Calculations on gaseous ZnH(NHtBu) (name: (tert-butylamido)hydridozinc) with B2GP-PLYP-D3(BJ)//ωB97X-D3(BJ) (remark: not checked against measurements) yield a vertical ionization potential of 8.05 eV and an adiabatic ionisation energy of 7.85 eV.
With LAK on r2SCAN geometries, we obtain for ZnO (hexagonal, P63mc) with 2.78% Y occupancy on the Zn site (1.2×10²¹ cm⁻³) (neutral dopants arranged periodically, fixed undoped r2SCAN cell, without spin-orbit interaction) (remark: not checked against measurements) an rms electron–defect scattering matrix element of the dopant multiplied by supercell volume Ω, for q = 0.60 Å⁻¹ at 1.05 eV from the conduction band edge of 30 eV Å³.
With r2SCAN+rVV10//rev-vdW-DF2, we obtain for the surface reaction BH$_{2}$_ads → BH_ads + H_ads on single-crystal Mo(321) (remark: the same calculation in rev-vdW-DF2 missed its lab check) an activation energy from the adsorbed reactant of 0.35 eV.
With rev-vdW-DF2, we obtain for the 2D heterojunction of monolayer MoS$_{2}$ and polar α-In$_{2}$Se$_{3}$-structured monolayer Al$_{2}$Se$_{3}$ (cells: 2×2 on √3×√3, twist: 30°, polar layer: strained to match, dipole away from MoS$_{2}$, sixfold side at the interface) (remark: not checked against measurements) a valence-band offset ΔE$_{v}$ (MoS$_{2}$ minus polar layer) of 0.283 eV, a MoS$_{2}$ VB edge position relative to E$_{vac}$ below the polar layer of -4.267 eV, an energy of the MoS$_{2}$ conduction band minimum minus that of the polar layer of 0.608 eV and a conduction-band minimum (CBM) energy of MoS$_{2}$, with the vacuum level below the polar layer set to zero of -2.513 eV.
Calculations on the pristine AlN (10$\bar{1}$0) facet with PBEsol ΔSCF on r2SCAN+rVV10 geometries (remark: its lab check passed, but had no case like this; its calibration, in a metal, may not carry over) yield an Al 2p3/2 binding energy (interior line, about 4 Å deep, referenced to the vacuum level, calibrated to one measured line) of 77.48 eV.
Calculations on SiHF$_{3}$/CoSi(100) with mixed Co/Si termination with RPBE//rev-vdW-DF2 (remark: the same calculation in rev-vdW-DF2 missed its lab check) yield an energy of adsorption (negative = exothermic) of -0.60 eV and an E$_{f}$ [HF(g)/SiH$_{4}$(g)/H$_{2}$(g) reference] of -4.12 eV.
With rev-vdW-DF2//r2SCAN+rVV10, we obtain for bis(ethylbenzene)molybdenum adsorbed on a full inhibitor layer of acetic acid (bound by AcOH + OH* → C2H3O2* + H2O; 3.4 per nm²), less one molecule per cell, on amorphous SiO2 with 4.1 OH per nm² (1.45 nm² cell) (remark: not checked against measurements; a structure isn't fully relaxed; one patch of a glass that a learned potential made; the slab has a lower form) a ΔE$_{ads}$ for the molecularly adsorbed state (negative = stable) of -0.57 eV.
Calculations on P on O's site in bixbyite In2O3 (Ia-3) (charge +1, P relaxed off the site) with DFT-r2SCAN yield an interatomic distance between P and the 4th nearest of the indium atoms neighboring it or its starting position of 3.29 Å and a P–In stretching force constant for the 4th nearest In among the neighbors of P and of its initial site of 0.5 eV/Å².
With r2SCAN ΔSCF, we obtain for N on O's site next to S on O's site in monoclinic HfO2 (P21/c) (charge -1, on the O site with 3 Hf at 2.04 to 2.14 Å and the O site with 4 Hf at 2.14 to 2.25 Å, atom: Hf with 5 O at 2.10 to 2.22 Å, 1 N at 2.12 Å and 1 S at 2.38 Å, 2.1 Å from the defect) (remark: such values missed their lab check, which had only other elements; the frozen core may make Hf's shifts 10 to 20% too large) a Hf 4f core-level shift relative to the perfect crystal of -0.82 eV, an initial-state Hf 4f binding-energy shift with respect to the pristine crystal of -0.57 eV and a final-state contribution to the Hf 4f core-level shift relative to the perfect crystal of -0.25 eV.
Calculations on a Ta atom (in C10H31N5Ta, which has no bond to the surface; bonded to 5 N) of reacted Ta(NMe2)5 (turned into C10H31N5Ta (with H from the slab, with no bond to the surface)) on Ru(0001) slab with H adatoms in threefold fcc sites at full monolayer coverage (coverage 0.99 × 10¹⁴ cm⁻²) with PBEsol ΔSCF on r2SCAN+rVV10 geometries (remark: not checked against measurements; other products may be lower; the hole is probably overscreened in this small cell; a charge-transfer final state, so the main line may lie higher; less sure for a transition metal in a compound) yield a core-level Ta 4f7/2 binding-energy shift (relative to Ta bonded to 5 N in gaseous Ta(NMe2)5, after adding the adsorbate-free surface's work function) of 0.81 eV.
With optB88-vdW//rev-vdW-DF2, we obtain for the reaction Ta(NH3)I4* → Ta(NH2)I4* + H* on N-terminated ε-TaN(10-11) (remark: this method puts whole depositions too far uphill) a Δ$_{r}$E for separately adsorbed species of -1.27 eV.
With HSE06-D3(BJ)//r2SCAN+rVV10, we obtain for the reaction Cu* + 2 Cl* + 2 HCOOH(g) → Cu vacancy + Cu(HCOO)2(g) + 2 HCl(g) at a top Cu atom (originally bonded to 4 Cl) on CuCl$_{2}$(001) (in-plane supercell area: 1.67 nm2) (remark: r2SCAN+rVV10 missed its lab check on which materials etch; a lower magnetic state may exist; its electronic state is in doubt) an energy of the overall reaction per atom removed of 3.94 eV.
Calculations on the aqueous cleavage of the Si-O bond of Si(OH)2(O⁻)-OSiH3 (a cluster model of SiO2 in an alkali) by water (helped by H3PO4) (3 further explicit waters, etchant at 1 mol/L, associative path) with ωB97M-V/SMD//B3LYP-D4 (remark: this method missed its lab check; the change with temperature is unreliable) yield a Gibbs free energy barrier at 80 °C (largest rise from the reactants or any preceding minimum) of 57.3 kJ mol⁻¹, a log10 of the per-bond transition state theory rate in s⁻¹ at 80 °C in 1 M etchant of 4.4, a Gibbs free energy barrier at 160 °C (largest rise from the reactants or any preceding minimum) of 58.2 kJ mol⁻¹ and a log10 of the per-bond transition state theory rate in s⁻¹ at 160 °C in 1 M etchant of 5.9.
Calculations on the gas-phase reaction Ru(cod)(CO)3 → Ru(cod)(CO)2 + CO (cod: 1,5-cyclooctadiene) with rev-vdW-DF2//PBE0-D3(BJ) (remark: the same calculation in ωB97M-V missed its lab check) yield a heat of reaction, ΔH, at 298 K of 143.8 kJ mol⁻¹.
With DFT-HSE06, we obtain for Ti on Si's site in diamond cubic Si (Fd-3m) (charge -1, spin 1/2, about D2d symmetry, nucleus: Si with 4 Si at 2.34 to 2.36 Å, 3.87 Å from the atom with the most spin, mean of 4 alike) (remark: sensitive to the k-mesh) a Voronoi spin population of the atom of -0.001 electrons.
Calculations on a shorted capacitor of polar (Pca21) Hf0.5Zr0.5O2 (001) between Al(111) electrodes (8 cation planes thick, ordered alloy, fcc Al strained to fit the film, abrupt single-domain model, polarization counted from cubic fluorite, at the interface that the polarization points away from) with r2SCAN+rVV10 (remark: not checked against measurements; the electrode is strained by up to 6.9%) yield a density of atomic contacts across the interface between film-side O and electrode-side Al of 7.6 per nm², a shortest distance from a film oxygen atom to an electrode aluminum atom of 1.78 Å, an avg. contact length, film O to electrode Al of 1.78 Å, a density of atomic contacts across the interface between film-side Zr and electrode-side Al of 11.4 per nm², a shortest distance from a film zirconium atom to an electrode aluminum atom of 3.44 Å and an avg. contact length, film Zr to electrode Al of 3.46 Å.
Calculations on bilayer InSe (parallel, AbbA BccB stacking) (biaxial strain of +2%, stacking sequence read from the bottom up, capital letters denote anions) with r2SCAN+rVV10 (remark: not checked against measurements) yield a vdW gap d$_{vdW}$ (atomic plane to atomic plane) of 3.080 Å, a Δφ (electrostatic potential in vacuum, above minus below) of 9.9 mV, a rigid-layer shear (C) mode frequency of 13.5 cm^-1, a rigid-layer breathing mode frequency of 23.1 cm^-1, a difference in mean electrostatic potential at the atomic sites (upper layer minus lower) of 8.7 mV and a sheet density of electrons donated by the lower layer to the upper layer of 0.15 ×10¹² cm⁻².
With PBE0-D3(BJ)//ωB97X-D3(BJ), we obtain for the gas-phase dissociative electron attachment e⁻ + HMe-amd → CH3NCCH3⁻ + NHMe (parent molecule: N,N'-dimethylacetamidine) (remark: not checked against measurements) a 0 K thermochemical limit for the reaction of 3.39 eV.
With ωB97X-D3(BJ), we obtain for gaseous Fe(CO)3⁻ (doublet, anion of: tricarbonyliron) (remark: a ground state's spin is unsure) a ZPVE of 0.636 eV, a lowest harmonic vibrational frequency of 49 cm^-1 and a highest ν$_{harm}$ of 2024 cm^-1.
Calculations on monoclinic Hf$_{0.5}$Zr$_{0.5}$O$_{2}$, space group P21/c, doped with yttrium (12.5% of cation sites) and containing 3.12% compensating oxygen vacancies (in-plane lattice fixed to the polar phase's (001) plane at +2% biaxial strain, most stable orientation of this phase, one Hf$_{14}$Zr$_{14}$Y$_{4}$O$_{62}$ special quasirandom structure) with DFT-PBEsol (remark: not checked against measurements) yield a minimum pseudocubic lattice parameter of 5.168 Å, an intermediate edge length of the pseudocubic cell of 5.174 Å and a longest cell edge in the pseudocubic setting of 5.350 Å.
Calculations on GaF(OH)⁺ formation via neutral loss of OH from GaF(OH)$_{2}$⁺ in the gas phase with ωB97M-V//ωB97X-D3(BJ) (remark: not checked against measurements) yield a ΔE$_{diss}$(0 K) of 1.38 eV.
Calculations on a pair of neutral Mn and Cd atoms in vacuum (lowest electronic state found, head-on collision, vs. center-of-mass energy) with scalar-relativistic r2SCAN (remark: not checked against measurements) yield a distance of closest approach at 1000 eV of 0.607 Å and a distance of closest approach at 3000 eV of 0.4287 Å.
With scalar-relativistic PBE0, we obtain for a single gas-phase pair of neutral Cs atoms (pair energy minus the sum of the isolated-atom energies, lowest state found) (remark: not checked against measurements) an interaction energy ΔE$_{int}$ at 3.75 Å of -0.108 eV and an interaction energy ΔE$_{int}$ at 4 Å of -0.257 eV.
Calculations on an Au atom occupying a C lattice site in 4H-SiC (4H polytype, C(h) site, q = +3, no phonon-carrier scattering, defect concentration 1×10²⁰ cm⁻³, directionally averaged) with HSE06 (partly with r2SCAN force constants) + T-matrix and Boltzmann transport (remark: the same calculation in r2SCAN missed its lab check on dopants that give free carriers; the defect's scattering is probably a little low; from a small supercell, whose images affect the defect strongly) yield a κ$_{lat}$(200 K) of 161 W/(m K), a κ$_{lat}$(400 K) of 113 W/(m K) and a κ$_{lat}$(600 K) of 86.5 W/(m K).